Formula & Space group & System & Theory & Remark & Result \\
\hline
HgZn$_{3}$SeTe$_{3}$ & R3m & - & SevenNet-l3i5 (machine-learned potential) & without LO-TO splitting & top zone-centre optical mode 190 cm⁻¹ \\
CuAlGe & F-43m & - & LDA & - & E$_{form}$ 0.07 eV/atom \\
W$_{3}$VSi$_{2}$C$_{6}$ & P3m1 & at p = 2.5 GPa & r2SCAN & without LO-TO splitting & top zone-centre optical mode 784 cm⁻¹ \\
Na2TlPS4 & I-42m & - & BEEF-vdW & - & calculated lowest direct bandgap 2.966 eV \\
CdMg$_{2}$S$_{2}$Se & Cmc2$_{1}$ & - & r2SCAN & - & theoretical density 3.417 g/cc; average nearest-neighbor distance ⟨d$_{NN}$⟩ 2.487 Å; lattice parameter along the a axis 12.42 Å; b-axis length 7.138 Å; c 6.668 Å; average of the 4 shortest interatomic distances from the Mg site 2.481 Å \\
TlAlCl$_{2}$F$_{4}$ & C2/m & - & r2SCAN & doubtful & hole effective mass m$_{h}$* harmonically averaged over directions 1.202 mₑ \\
MgBe5S2Te4 & P3m1 & +1.5% uniaxial strain along [0001] & r2SCAN+SOC & - & volume per atom 21.6 A^3/atom \\
MoNi$_{2}$Al & P4/mmm & under +4.5% shear between [110] and [001] & r2SCAN & without LO-TO splitting & top zone-centre optical mode 353 cm⁻¹ \\